* reaction Ru(CH3NC(CH2)NCH3)(Me-amd)(CO)2* → Ru(Me-amd)(CO)2* + CH3NC(CH2)NCH3* on Ru(10-11), Me-amd: N,N'-dimethylacetamidinate: r2SCAN+rVV10//rev-vdW-DF2 (remark: this method puts whole depositions too far uphill) reaction energy (each species adsorbed separately) -0.78 eV
* surface reaction CCCCO_ads → CCC_ads + CO_ads over Mo(110): optB88-vdW//rev-vdW-DF2 (remark: not checked against measurements) reaction energy (each species adsorbed separately) -0.47 eV
* SiOCH model surface of methylated a-SiO₂ (2.8 Si-CH₃/nm², 1.4 OH/nm²), reaction O-H* + SiHCl3 → O-SiHCl2* + HCl, simulation cell cross-section 1.45 nm²: rev-vdW-DF2//r2SCAN+rVV10 (remark: not checked against measurements; one patch of a glass that a learned potential made; the slab may have a lower form) reaction energy (from the separated reactants to the adsorbed products) -0.63 eV, reaction energy (from the separated reactants to the separated products) -0.42 eV, desorption energy of the gaseous product 0.21 eV
* the reaction Al(CH3)3Cl* + Rh(PF3)2* → Rh(CH3)(PF3)2* + Al(CH3)2Cl* on Rh(111): rev-vdW-DF2 (remark: this method puts whole depositions too far uphill; a pose with a barely broken bond is lower) reaction energy (each species adsorbed separately) -1.22 eV